Calculated properties

formula  space group  case  theory  remark  ⁶⁹Ga isotropic hyperfine coupling [MHz]  Ga-69 dipolar hyperfine constant A_dip (A∥ = A_iso + 2A_dip) [MHz]
wurtzite GaN  P63mc  O on N's site next to a vacancy of Ga, charge +1, spin 3/2, about Cs symmetry, nucleus: Ga with 4 N at 1.93 to 1.95 Å, 1.94 Å from the atom with the most spin, mean of 2 alike  r2SCAN on HSE06 geometries  a state with opposed spins is lower; the ground state is unsure; the isotropic part lacks core polarization; in a test radical the isotropic part was over 25% off the all-electron value  -35.3  0.46